DFT results

Calculations on monoclinic Cd5ZnS5Se [P2, monoclinic] with Stillinger-Weber (force field) yield an average volume per atom of 24.4 Å³/atom. Calculations on tetragonal Mg2SnSiN4 [I-4, tetragonal] (-2% (001) biaxial strain) with PBEsol yield a strain perpendicular to the (001) plane of 2.700 %. Calculations on orthorhombic CoNiCu2 [Pmm2, orthorhombic] with MACE-MPA-0 (machine-learned potential) yield an E_form of 0.04 eV/atom. Calculations on cubic Ni2AuSn [Fm-3m, cubic] with SevenNet-l3i5 (machine-learned potential) yield an E_form of -0.11 eV/atom.